amorphous InGaZnO4, O atom (bonded to 2 In and 2 Ga at 1.93 to 2.44 Å), defect-free, quenched sample 6 by LAK on r2SCAN geometries (remark: such values missed their lab check; a learned potential made the glass) -> electric quadrupole coupling constant C_Q of the O-17 nucleus 3.44 MHz